HSE06-D3(BJ)//r²SCAN+rVV10 with a CCSD(T) cluster correction predicts that the reaction AsH3(g) + H* → AsH2* + H2(g) (exchange with a surface group; the two bonds swap partners) at a surface Si atom on hydrogen-covered (111) surface of silicon (lateral cell size 1.15 nm²) (remark: not checked against measurements) has a ΔE‡ relative to the adsorbed reactants of 2.29 eV, a transition-state energy relative to the separated reactants of 2.10 eV, a transition-state energy relative to the adsorbed products of 2.61 eV and an overall energy barrier including desorption (largest rise from any state to a subsequent one) of 2.29 eV.
ωB97M-V//r²SCAN+rVV10 with a CCSD(T) cluster correction predicts that the ligand transfer O* + SO2Cl2 → O-SO2Cl* + Cl*, which hands Cl to a top Si atom (originally bonded to 4 O) on a-SiO$_{2}$ with 1.4 free OH/nm² (A = 1.45 nm² per surface cell) (remark: not checked against measurements; one patch of a glass that a learned potential made; the site is in a strained three-membered ring; the surface is metastable, as it has a lower form) has a reaction barrier with respect to the adsorbed reactant of 2.62 eV, a transition-state energy relative to the separated reactants of 1.94 eV, a reverse activation energy of 3.52 eV and an overall activation barrier (maximum energy increase from any state to a subsequent one) of 2.62 eV.